interstitial hydrogen near the interface of amorphous SiO2 on (-201) β-Ga2O3, 0.1 Å into the β-Ga2O3 from interface 2, bonded to 1 O at charge +1, bonded to 1 Ga at charge -1 by DFT-HSE06 (remark: one site in one model; a metastable level; the H stays a proton, with its electrons on the stack's own atoms; its depth differs with its charge; this method missed its lab check) -> charge transition level (CTL) 0/-1 with the β-Ga2O3 VBM set to zero 2.83 eV, transition level below conduction band of β-Ga2O3 (0/-1) 1.36 eV, 0/-1 trap level above the valence band edge of amorphous SiO2 3.19 eV, trap level (0/-1) below E_C of a-SiO2 4.28 eV
a Ga vacancy near the interface of amorphous Al2O3 on β-Ga2O3(-201), 2.3 Å into the β-Ga2O3 from interface 1 by HISS (remark: one site in one model; the same calculation in HSE06 missed its lab check) -> charge transition level (CTL) -1/-2 with the β-Ga2O3 VBM set to zero 2.62 eV, charge transition level (CTL) -2/-3 with the β-Ga2O3 VBM set to zero 2.98 eV